DFT results

According to DFT-r2SCAN, ScZr₈In intermetallic in #11 has an average volume per atom of 23.2 Å3/atom.
According to r2SCAN+rVV10, NaNbN₂ (sodium niobium nitride) in #166 has a bulk modulus B_0 of 147 GPa.
According to r2SCAN+rVV10, NaB3O5 in Pccn (no spin) has a bulk modulus B_0 of 84 GPa.
At the PBE0 level, KCOF3 in Pnma shows a computed E_g of 8.96 eV.